Simulation summary

* Ti2AuIn (space group Pmmm): r²SCAN minimum Ti–Ti interatomic distance 2.74 Å, distance between the nearest titanium and gold atoms 2.89 Å, distance between the nearest gold and indium atoms 2.92 Å
* tetragonal TiPd5In2 (space group I4/mmm, tetragonal): r²SCAN minimum Pd–Pd interatomic distance 2.75 Å, distance between the nearest titanium and palladium atoms 2.75 Å, distance between the nearest palladium and indium atoms 2.79 Å
* orthorhombic TcOI2 (space group Immm, orthorhombic): r2SCAN+rVV10 distance between the nearest technetium and oxygen atoms 1.86 Å, distance between the nearest technetium and iodine atoms 2.74 Å
* triclinic Ba2Te3 (space group P-1, triclinic): r2SCAN+rVV10 minimum Te–Te interatomic distance 3.06 Å, distance between the nearest barium and tellurium atoms 3.47 Å
* tetragonal Ca2Pd5P2 (space group P4/mmm, tetragonal): r²SCAN minimum P–P interatomic distance 2.19 Å, distance between the nearest palladium and phosphorus atoms 2.39 Å, distance between the nearest calcium and palladium atoms 2.93 Å
* Sr6Bi3O (space group Cmc21): r2SCAN+rVV10 distance between the nearest strontium and oxygen atoms 2.39 Å, distance between the nearest strontium and bismuth atoms 3.28 Å
* triclinic LiW6CCl18 (space group P1, triclinic): r2SCAN+U distance between the nearest tungsten and carbon atoms 2.22 Å, distance between the nearest tungsten and chlorine atoms 2.38 Å, distance between the nearest lithium and chlorine atoms 2.54 Å
* Tc4Si7 (space group P-4c2): r²SCAN distance between the nearest technetium and silicon atoms 2.40 Å
* trigonal Pb2BrCl3 (space group P3m1, trigonal): r2SCAN+rVV10 distance between the nearest lead and chlorine atoms 2.90 Å, distance between the nearest lead and bromine atoms 3.04 Å
* trigonal Co2PtSb6 (space group P-31m, trigonal): r²SCAN distance between the nearest cobalt and antimony atoms 2.50 Å, distance between the nearest platinum and antimony atoms 2.69 Å
* orthorhombic La2AcSb3 (space group Immm, orthorhombic): r2SCAN+rVV10 distance between the nearest lanthanum and antimony atoms 3.26 Å, distance between the nearest actinium and antimony atoms 3.31 Å
* tetragonal Sr2MgPt3Si4 (space group P-4m2, tetragonal): r²SCAN distance between the nearest platinum and silicon atoms 2.45 Å, distance between the nearest magnesium and silicon atoms 2.61 Å, distance between the nearest strontium and silicon atoms 3.25 Å
* orthorhombic Ca3Mg2Cu (space group Cmcm, orthorhombic): r²SCAN distance between the nearest magnesium and copper atoms 2.79 Å, distance between the nearest calcium and copper atoms 3.00 Å
* orthorhombic Ba3Au2In3 (space group Cmcm, orthorhombic): r²SCAN distance between the nearest gold and indium atoms 2.86 Å, distance between the nearest barium and indium atoms 3.46 Å, distance between the nearest barium and gold atoms 3.50 Å
* orthorhombic germanium(IV) oxide (GeO2) (space group Ima2, orthorhombic): r²SCAN distance between the nearest germanium and oxygen atoms 1.73 Å
* rhombohedral FrBiS2 (space group R-3m, rhombohedral): r2SCAN+rVV10 distance between the nearest bismuth and sulfur atoms 2.86 Å, distance between the nearest francium and sulfur atoms 3.51 Å
* hexagonal Nb2MnFe3 (space group P63/mmc, hexagonal): r²SCAN minimum Fe–Fe interatomic distance 2.39 Å, distance between the nearest manganese and iron atoms 2.47 Å, distance between the nearest niobium and manganese atoms 2.85 Å
* monoclinic AgGa4Al3 (space group C2/m, monoclinic): r²SCAN distance between the nearest gallium and aluminum atoms 2.67 Å, minimum Ga–Ga interatomic distance 2.71 Å, distance between the nearest silver and aluminum atoms 2.79 Å
* tetragonal TiTa2Ge2 (space group P4/mbm, tetragonal): r²SCAN minimum Ge–Ge interatomic distance 2.55 Å, distance between the nearest tantalum and germanium atoms 2.60 Å, distance between the nearest titanium and germanium atoms 2.63 Å
* orthorhombic Cu6Zn5Al (space group Cmmm, orthorhombic): r²SCAN distance between the nearest copper and aluminum atoms 2.53 Å, distance between the nearest copper and zinc atoms 2.53 Å
* orthorhombic Ba4CuAu3 (space group Pmm2, orthorhombic): r²SCAN distance between the nearest copper and gold atoms 2.79 Å, minimum Au–Au interatomic distance 3.08 Å, distance between the nearest barium and copper atoms 3.28 Å, distance between the nearest barium and gold atoms 3.33 Å
* orthorhombic TmCo3P2 (space group Pmmn, orthorhombic): r²SCAN distance between the nearest cobalt and phosphorus atoms 2.14 Å, distance between the nearest thulium and phosphorus atoms 2.76 Å
* monoclinic La6S5 (space group C2/m, monoclinic): r2SCAN+rVV10 distance between the nearest lanthanum and sulfur atoms 2.88 Å
* SrAg8Zn4 (space group I4/mmm): r²SCAN minimum Zn–Zn interatomic distance 2.62 Å, distance between the nearest silver and zinc atoms 2.70 Å, minimum Ag–Ag interatomic distance 2.82 Å, distance between the nearest strontium and silver atoms 3.29 Å